GGA-PBEsol run on OH-terminated α-cristobalite SiO2(101) with 4.9 single Si-OH groups per nm², band of the O-H stretch of weakly hydrogen-bonded OH bonded to Si (the higher in wavenumber of 2 such; 3 modes per cell) at the reacting site before the step O-H* + HfI4 → O-HfI3* + HI, 1.6 nm² supercell finished: mean length of the stretching bonds = 0.979 Å